Compound & Symmetry & Functional & RPA formation energy per Mg atom [eV] \\
\hline
Mg4CoNi3Si4 & Pm & derived from the RPA on formation and cohesion (on PBEsol's orbitals) & -1.08 \\
Mg2Ru5Sn2Sb & C2/m & derived from the RPA on formation and cohesion (on PBEsol's orbitals) & -1.05 \\